First-principles data

1. ScAl [Pm-3m, cubic], Co in solid solution, chemical potentials bounded by the elemental phases or spontaneous vacancy formation, competing compounds not considered: r²SCAN (remark: this method missed its lab check; may not be converged with the cell's size; this route is in doubt) activation energy for Sc-vacancy-mediated diffusion at equilibrium under Sc-rich conditions, referenced to the most stable site 4.49 eV, Q (V_Sc mechanism, equilibrium, Al-rich, from the most stable site) 1.58 eV